DFT results

Task: estimate the rev-vdW-DF2 result for ring-C6 adsorbed on Ir(111) (ring-C6: a ring of bare carbon atoms).
Answer: shortest interfacial C–Ir bond, adsorbate C to surface Ir 2.04 Å and r_max(C–C), adsorbate-internal bonds 1.47 Å